tungstic oxide (WO3) (space group P21/c), bromine substitutional on oxygen (BrO), 4e position, CN = 2 (W), average neighbour distance 1.97 Å by DD-RSH-CAM (remark: this charge state isn't settled) => Br–O nearest-neighbour bond length for charge +6 1.70 Å, distance of the Br atom from the lattice site, charge +6 2.24 Å, Br–O nearest-neighbour bond length for charge +5 1.73 Å, distance of the Br atom from the lattice site, charge +5 1.75 Å, Br–W nearest-neighbour bond length for charge +1 2.47 Å, distance of the Br atom from the lattice site, charge +1 0.82 Å